Relaxed structures from a DFT study of an O vacancy in amorphous In-Zn oxide (In:Zn = 1:1)

They can include metastable forms and reference structures, such as a clean host or a free molecule. Learned potentials proposed many of the starting structures, and made any amorphous part.

A periodic cell (In36O89Zn36, charge +2), relaxed in r2SCAN:
161
Lattice="12.6765 0 0 0 12.6765 0 0 0 12.6765" pbc="T T T"
O 11.326 9.06 0.024
In 7.844 3.28 0.106
Zn 11.328 2.774 0.241
Zn 12.441 10.674 0.159
O 11.645 4.707 0.291
Zn 1.998 1.772 0.449
In 5.312 1.829 0.352
Zn 6.239 10.752 0.36
O 0.773 7.27 0.597
In 1.057 5.156 0.821
O 5.629 6.801 0.939
In 4.353 5.133 0.969
Zn 11.727 7.676 1.28
O 3.513 9.546 1.412
Zn 12.564 0.566 1.535
Zn 7.556 6.502 1.564
Zn 1.986 8.29 1.629
O 9.063 0.18 1.733
O 8.372 4.651 1.651
O 1.911 0.236 1.799
O 7.005 2.213 1.779
O 1.761 3.219 1.835
In 3.756 11.814 1.815
Zn 10.271 5.018 1.871
O 12.186 11.433 1.911
O 9.037 9.762 1.966
O 11.462 2.123 2.141
O 5.989 11.318 2.136
O 4.545 1.109 2.18
Zn 4.706 7.922 2.189
Zn 7.16 0.321 2.312
O 3.152 6.622 2.264
O 10.492 6.924 2.38
In 10.275 11.292 2.63
O 4.702 4.087 2.729
O 0.412 5.555 2.74
Zn 3.391 2.658 2.785
Zn 9.836 1.549 2.952
Zn 7.28 3.568 3.151
In 0.136 3.472 3.276
O 7.629 7.187 3.338
In 9.353 8.408 3.518
O 1.522 8.748 3.474
Zn 1.693 0.285 3.726
O 10.894 4.371 3.771
O 4.971 8.829 3.818
Zn 3.151 9.642 3.936
Zn 11.528 6.264 3.986
In 1.947 6.403 4.03
In 6.425 10.409 3.996
O 3.578 11.586 4.011
O 8.693 2.523 4.181
O 10.921 9.864 4.164
Zn 4.877 5.148 4.288
O 6.808 12.645 4.268
O 0.424 1.737 4.41
Zn 0.196 9.865 4.433
O 10.139 12.602 4.385
O 3.162 1.688 4.497
In 4.882 0.596 4.642
O 6.672 4.604 4.709
O 8.236 9.802 4.805
O 1.431 4.38 4.887
O 0.881 11.755 5.045
In 8.021 6.195 5.137
O 9.97 7.052 5.096
O 0.235 6.885 5.208
O 3.834 6.313 5.337
In 10.098 3.582 5.52
In 8.152 1.037 5.58
In 11.903 0.585 5.675
In 9.794 10.865 5.778
In 1.95 2.675 5.876
In 4.842 8.212 5.92
O 2.979 9.31 5.986
O 5.768 10.164 5.988
O 6.341 2.035 6.308
O 6.854 7.466 6.317
Zn 11.236 7.96 6.275
O 0.016 9.262 6.325
In 2.633 11.36 6.262
Zn 0.402 5.337 6.365
O 10.117 1.723 6.491
O 8.739 4.745 6.593
Zn 6.904 3.901 6.67
Zn 7.848 9.115 6.725
O 4.407 12.6 6.674
Zn 1.573 8.185 6.81
O 11.582 4.278 6.913
O 8.164 12.116 6.956
O 0.536 1.724 7.09
O 3.51 3.384 7.066
O 11.051 11.939 7.087
O 9.765 9.223 7.179
O 1.791 6.176 7.452
In 6.157 11.419 7.546
In 3.785 5.438 7.588
Zn 12.282 10.569 7.611
In 4.78 1.862 7.733
O 4.554 7.494 7.949
O 1.382 11.512 7.924
O 5.962 5.011 7.968
Zn 10.095 5.462 8.003
O 11.506 6.944 7.995
In 9.695 0.505 8.328
In 6.639 7.09 8.397
In 12.088 3.051 8.54
O 6.866 9.533 8.465
In 1.218 0.766 8.828
O 8.729 6.764 8.798
O 1.68 8.548 8.823
O 8.382 2.03 8.938
Zn 0.584 6.872 8.861
O 3.293 1.12 9.064
In 10.295 8.295 9.099
O 11.545 1.138 9.328
Zn 3.603 8.496 9.27
O 11.822 9.939 9.44
O 5.941 12.204 9.515
O 5.418 2.547 9.638
O 10.777 4.292 9.625
O 1.144 2.825 9.666
O 3.754 4.932 9.747
In 1.287 10.373 9.842
Zn 6.943 1.24 9.948
O 3.464 10.426 9.97
O 8.938 12.125 10.009
Zn 9.355 3.083 10.182
In 5.937 4.49 10.185
In 3.103 3.023 10.283
In 7.334 10.52 10.281
O 6.461 6.536 10.417
Zn 10.461 10.925 10.373
O 9.138 9.361 10.502
In 3.895 12.449 10.536
O 1.325 12.355 10.616
O 0.701 6.327 10.693
Zn 2.667 6.148 10.915
In 8.623 6.398 10.918
O 10.648 7.02 10.899
O 8.037 4.365 10.96
Zn 11.639 5.372 11.043
Zn 12.238 0.541 11.093
O 3.74 7.732 11.146
Zn 0.083 8.046 11.551
O 5.836 9.52 11.621
Zn 5.75 7.613 11.825
O 7.055 1.277 11.916
O 3.503 1.695 11.884
O 1.248 9.709 11.881
O 11.026 11.927 11.946
In 3.558 9.677 11.975
O 9.659 2.276 12.056
In 9.031 0.201 12.203
O 7.997 11.031 12.302
O 5.643 3.885 12.399
O 2.736 4.796 12.35
O 0.161 1.631 12.533
O 4.382 11.729 12.455
In 9.217 9.216 12.643
O 8.161 7.428 12.656

A periodic cell (In36O89Zn36, charge +2), relaxed in HSE06:
161
Lattice="12.6765 0 0 0 12.6765 0 0 0 12.6765" pbc="T T T"
In 7.84 3.276 0.112
Zn 12.409 10.679 0.134
In 5.304 1.851 0.335
Zn 11.327 2.775 0.254
O 11.66 4.708 0.301
Zn 1.991 1.766 0.434
Zn 6.242 10.761 0.351
O 0.776 7.272 0.635
In 1.049 5.159 0.849
O 5.622 6.809 0.941
In 4.357 5.149 0.991
Zn 11.707 7.693 1.253
O 3.521 9.549 1.389
Zn 12.565 0.574 1.533
O 8.386 4.652 1.638
Zn 7.559 6.51 1.556
O 9.053 0.167 1.738
Zn 1.994 8.288 1.671
O 1.91 0.228 1.795
O 6.996 2.228 1.776
O 1.748 3.204 1.835
In 3.753 11.82 1.79
Zn 10.281 5.025 1.901
O 9.103 9.731 1.936
O 12.161 11.442 1.883
O 4.535 1.111 2.133
O 5.997 11.314 2.14
O 11.46 2.13 2.152
Zn 4.698 7.944 2.187
Zn 7.147 0.337 2.316
O 3.162 6.638 2.31
O 10.525 6.925 2.397
In 10.274 11.286 2.625
O 4.67 4.104 2.737
Zn 3.389 2.654 2.78
O 0.435 5.529 2.767
Zn 9.848 1.52 2.969
Zn 7.323 3.574 3.152
In 0.142 3.457 3.287
O 7.667 7.18 3.337
In 9.369 8.41 3.515
O 1.526 8.781 3.488
Zn 1.7 0.276 3.724
O 10.914 4.368 3.803
O 4.983 8.833 3.83
Zn 11.556 6.268 4.004
In 1.97 6.364 4.047
Zn 3.162 9.645 3.954
In 6.423 10.412 3.999
O 3.578 11.588 3.971
O 8.705 2.514 4.193
O 10.913 9.873 4.166
Zn 4.901 5.143 4.3
O 6.782 12.666 4.276
O 0.424 1.725 4.414
Zn 0.19 9.871 4.44
O 10.166 12.592 4.373
O 3.175 1.687 4.497
In 4.849 0.547 4.63
O 6.701 4.619 4.707
O 8.237 9.816 4.783
O 1.439 4.355 4.905
In 8.038 6.212 5.14
O 9.98 7.063 5.093
O 0.902 11.757 5.06
O 0.286 6.878 5.218
O 3.848 6.305 5.354
In 10.108 3.579 5.536
In 8.127 1.056 5.588
In 11.906 0.582 5.678
In 9.787 10.873 5.766
In 1.957 2.654 5.877
In 4.848 8.212 5.926
O 2.994 9.32 6.003
O 5.779 10.165 5.986
O 6.858 7.465 6.321
Zn 11.212 7.976 6.296
O 0.002 9.261 6.324
In 2.618 11.349 6.286
O 6.362 2.051 6.356
Zn 0.417 5.327 6.374
O 10.11 1.716 6.475
O 8.757 4.757 6.584
Zn 6.921 3.919 6.68
Zn 7.845 9.12 6.729
O 4.396 12.588 6.662
Zn 1.563 8.182 6.79
O 11.596 4.264 6.928
O 8.157 12.128 6.935
O 0.547 1.71 7.085
O 3.498 3.368 7.084
O 11.038 11.942 7.072
O 9.757 9.239 7.183
O 1.796 6.163 7.479
In 6.169 11.42 7.538
In 3.778 5.429 7.6
Zn 12.259 10.564 7.613
In 4.78 1.856 7.721
O 4.56 7.489 7.945
O 1.368 11.509 7.924
O 5.944 5.005 7.976
Zn 10.101 5.458 8.025
O 11.492 6.954 8.007
In 9.689 0.512 8.319
In 6.627 7.059 8.388
In 12.096 3.045 8.546
O 6.863 9.563 8.462
In 1.221 0.757 8.819
O 8.702 6.766 8.794
O 1.675 8.566 8.81
Zn 0.581 6.893 8.862
O 3.302 1.087 9.05
O 8.399 2.029 8.95
In 10.276 8.284 9.113
O 11.527 1.152 9.31
Zn 3.592 8.498 9.26
O 11.815 9.932 9.437
O 5.941 12.209 9.495
O 5.409 2.544 9.623
O 1.158 2.804 9.642
O 10.792 4.279 9.634
O 3.742 4.903 9.761
In 1.28 10.381 9.833
Zn 6.95 1.244 9.948
O 3.451 10.44 9.97
O 8.924 12.127 9.991
In 3.115 2.981 10.233
Zn 9.362 3.083 10.202
In 5.917 4.479 10.2
In 7.336 10.522 10.274
O 6.437 6.519 10.409
Zn 10.447 10.926 10.359
O 9.13 9.368 10.49
In 3.931 12.437 10.517
O 1.279 12.353 10.589
O 0.695 6.355 10.698
Zn 2.671 6.136 10.933
In 8.581 6.379 10.909
O 10.572 6.986 10.885
O 8.014 4.352 10.967
Zn 12.22 0.552 11.079
Zn 11.63 5.396 11.055
O 3.728 7.744 11.133
Zn 0.185 8.066 11.578
O 5.836 9.528 11.609
Zn 5.745 7.619 11.818
O 7.044 1.277 11.921
O 3.503 1.703 11.862
O 1.266 9.736 11.872
O 11.002 11.938 11.926
In 3.559 9.68 11.962
O 9.646 2.269 12.078
In 9.022 0.195 12.209
O 8.003 11.025 12.29
O 5.633 3.893 12.406
O 2.735 4.854 12.409
O 4.373 11.725 12.439
O 0.148 1.628 12.526
O 8.142 7.435 12.635
O 11.332 9.043 12.643
In 9.222 9.199 12.615

A periodic cell (In36O90Zn36), relaxed in r2SCAN:
162
Lattice="12.6765 0 0 0 12.6765 0 0 0 12.6765" pbc="T T T"
In 7.854 3.283 0.086
Zn 12.445 10.72 0.131
Zn 11.347 2.819 0.214
O 11.666 4.745 0.282
In 5.303 1.876 0.371
Zn 6.267 10.739 0.365
Zn 2.036 1.759 0.492
O 0.771 7.29 0.598
In 1.079 5.181 0.839
In 4.402 5.209 0.89
O 5.646 6.887 0.886
Zn 11.722 7.716 1.271
O 3.52 9.527 1.408
Zn 12.518 0.599 1.496
Zn 7.547 6.504 1.525
O 8.377 4.66 1.615
O 9.071 0.204 1.724
Zn 2.006 8.267 1.651
O 1.891 0.179 1.811
O 6.993 2.209 1.756
In 3.789 11.831 1.848
O 1.815 3.225 1.865
Zn 10.263 5.044 1.886
O 9.102 9.753 1.903
O 12.144 11.473 1.879
O 11.436 2.173 2.101
O 6.051 11.378 2.092
O 4.447 1.186 2.211
Zn 4.722 7.894 2.219
Zn 7.178 0.344 2.344
O 3.144 6.607 2.255
O 10.511 6.949 2.383
O 4.983 4.203 2.559
In 10.25 11.303 2.643
Zn 3.506 2.882 2.761
O 0.436 5.541 2.754
Zn 9.829 1.581 2.946
Zn 7.171 3.612 3.111
In 0.132 3.473 3.287
O 7.626 7.159 3.304
In 9.281 8.438 3.499
O 1.507 8.732 3.476
Zn 1.457 0.182 3.682
O 10.896 4.405 3.768
O 4.954 8.766 3.852
Zn 3.127 9.614 3.949
O 3.963 11.403 3.949
Zn 11.544 6.301 3.988
O 8.676 2.554 4.149
In 1.998 6.326 4.054
In 6.192 10.56 4.064
O 10.855 9.845 4.164
O 6.686 0.097 4.282
O 0.336 1.71 4.337
Zn 0.131 9.789 4.424
O 10.098 12.618 4.372
Zn 4.795 4.706 4.48
In 4.741 0.828 4.633
O 4.018 2.842 4.656
O 8.146 9.917 4.681
O 6.708 4.563 4.775
O 1.414 4.309 4.918
O 0.689 11.613 4.971
In 7.996 6.178 5.11
O 9.94 7.061 5.062
O 2.696 0.675 5.204
O 0.279 6.852 5.199
O 3.842 6.182 5.365
In 10.084 3.595 5.502
In 8.102 1.075 5.564
In 11.886 0.588 5.677
In 2.123 2.597 5.815
In 9.723 10.887 5.759
In 4.808 8.132 5.901
O 2.977 9.371 5.994
O 5.844 10.034 6.08
In 2.643 11.487 6.18
O 6.838 7.422 6.311
Zn 11.152 7.961 6.267
O 12.631 9.2 6.332
Zn 0.43 5.303 6.365
O 10.093 1.738 6.472
O 6.479 2.11 6.486
O 8.782 4.786 6.611
Zn 7.736 9.145 6.6
O 4.645 12.585 6.745
Zn 6.981 3.944 6.764
Zn 1.569 8.215 6.782
O 11.564 4.307 6.902
O 8.166 12.13 6.94
O 0.524 1.769 7.056
O 9.657 9.22 7.126
O 11.016 11.938 7.076
O 3.37 3.332 7.386
O 1.782 6.189 7.465
Zn 12.299 10.597 7.537
In 3.772 5.421 7.619
In 6.189 11.411 7.577
In 4.819 1.84 7.729
O 1.385 11.525 7.862
O 5.968 5.045 8.008
Zn 10.11 5.474 8.005
O 11.482 6.972 7.987
O 4.537 7.494 7.952
In 9.677 0.536 8.305
In 6.643 7.147 8.406
In 12.119 3.066 8.501
O 6.869 9.51 8.516
In 1.238 0.776 8.766
O 8.729 6.777 8.801
Zn 0.563 6.917 8.835
O 1.674 8.579 8.803
O 8.394 2.061 8.965
O 3.313 1.057 9.063
In 10.264 8.332 9.059
Zn 3.595 8.538 9.246
O 11.498 1.192 9.314
O 11.811 9.965 9.38
O 5.411 2.549 9.649
O 10.822 4.311 9.624
O 5.984 12.202 9.581
O 1.134 2.793 9.694
O 3.768 4.955 9.785
In 1.277 10.406 9.8
Zn 6.955 1.263 9.958
O 3.455 10.449 9.972
O 8.945 12.149 9.995
In 3.132 2.996 10.171
Zn 9.409 3.096 10.18
In 5.951 4.503 10.18
In 7.349 10.542 10.29
Zn 10.489 10.975 10.332
O 6.476 6.557 10.423
O 9.166 9.402 10.482
In 3.962 12.452 10.544
O 1.256 12.372 10.561
O 0.707 6.371 10.669
O 8.068 4.374 10.942
Zn 2.662 6.167 10.901
In 8.639 6.401 10.909
O 10.653 7.05 10.877
Zn 11.655 5.411 11.037
Zn 12.24 0.619 11.058
O 3.724 7.767 11.126
Zn 0.11 8.075 11.543
O 5.831 9.561 11.611
Zn 5.72 7.662 11.77
O 7.06 1.296 11.923
O 3.513 1.726 11.879
O 1.249 9.748 11.851
O 11.041 11.972 11.914
O 9.679 2.287 12.05
In 3.527 9.703 11.984
In 9.038 0.213 12.2
O 5.676 3.91 12.342
O 8.023 11.038 12.294
O 2.74 4.856 12.362
O 0.192 1.667 12.533
O 4.353 11.739 12.474
O 8.218 7.43 12.649
In 9.261 9.22 12.6
O 11.367 9.083 12.664
